compound, space group, theory, result
BaNdCdPSe2, Cmcm, r²SCAN, crystal density 5.66 g cm⁻³; formation energy ΔEcp relative to the most competing phases 21 meV/atom
Ba2O, P4/nmm, r2SCAN+rVV10, crystal density 3.94 g cm⁻³; formation energy ΔEcp relative to the most competing phases 52 meV/atom; cohesive energy 4.27 eV per atom; density of states at the Fermi energy 0.36 per eV per atom